Within SevenNet-0 (machine-learned potential), ZrNb5 (Cmmm) is found to have a V/N of 19.0 A^3/atom.
HfS3Se7Zr4 (P3m1, trigonal) was studied in r²SCAN+D3(BJ), where its volumetric mass density equals 5.364 g/cc, its average distance from each atom to its closest neighbor equals 2.634 Å, its a-axis lattice constant equals 3.744 Å, its c-axis lattice parameter equals 30.41 Å and its ⟨d_NN⟩ (Zr site, 6-fold coordination) equals 2.642 Å.
Mg3S4Sr (P4/mmm, tetragonal) was studied in HSE06, where its computed band gap E_g equals 3.17 eV.
Within r²SCAN, ZrTaNb2 (Fm-3m) is found to have a V/N of 19.0 A^3/atom.